{"compound": "HfRh5", "space_group": "Cmmm, No. 65", "method": "r²SCAN", "enthalpy of formation [eV/atom]": -0.49}
{"compound": "Ag2TiTe3", "space_group": "C2/m, No. 12", "method": "r²SCAN+rVV10", "enthalpy of formation [eV/atom]": -0.41}
{"compound": "Ca3Ga2Al4", "space_group": "C2/m, No. 12", "method": "r²SCAN", "enthalpy of formation [eV/atom]": -0.39}
{"compound": "Ba3ScSn2O9", "space_group": "P-3m1, No. 164", "method": "r²SCAN", "enthalpy of formation [eV/atom]": -2.68}
{"compound": "Tl5Ca3Br12", "space_group": "P-62m, No. 189", "method": "r²SCAN+rVV10", "enthalpy of formation [eV/atom]": -1.52}
{"compound": "TiNi6Sn", "space_group": "P4/mmm, No. 123", "method": "r²SCAN", "enthalpy of formation [eV/atom]": -0.30}
{"compound": "Ac6OsO12", "space_group": "R-3, No. 148", "method": "r²SCAN", "enthalpy of formation [eV/atom]": -3.13}
{"compound": "VTe3", "space_group": "P21/c, No. 14", "method": "r²SCAN+rVV10", "enthalpy of formation [eV/atom]": -0.35}
{"compound": "Mg2InN", "space_group": "P63/mmc, No. 194", "method": "r²SCAN", "enthalpy of formation [eV/atom]": -0.56}
{"compound": "CaYZn", "space_group": "I4mm", "method": "r²SCAN", "enthalpy of formation [eV/atom]": -0.18}
{"compound": "Mn2Pd4GaSn", "space_group": "R-3m, No. 166", "method": "r²SCAN", "enthalpy of formation [eV/atom]": -0.56}
{"compound": "RbK2NpBr6", "space_group": "P21/c, No. 14", "method": "r²SCAN+U", "enthalpy of formation [eV/atom]": -1.99}
{"compound": "FeCo2Ga3", "space_group": "P4/mmm, No. 123", "method": "r²SCAN", "enthalpy of formation [eV/atom]": -0.12}
{"compound": "Ag2Ta2O7", "space_group": "Fd-3m", "method": "r²SCAN", "enthalpy of formation [eV/atom]": -1.97}
{"compound": "Zr10FeSb5", "space_group": "I422, No. 97", "method": "r²SCAN", "enthalpy of formation [eV/atom]": -0.70}
{"compound": "LaCuZn2", "space_group": "Cmcm", "method": "r²SCAN", "enthalpy of formation [eV/atom]": -0.31}